Within LDA, the (100) facet of tetragonal Ca1 Co2 P2 in I4/mmm, no. 139 (5.7 Å thick layer) is found to have a work function of 4.17 eV.
The (100) facet of tetragonal As2 Ca1 Pd2 in I4/mmm, no. 139 (6.4 Å thick layer) was studied in r²SCAN (remark: doubtful), where its work function equals 4.01 eV.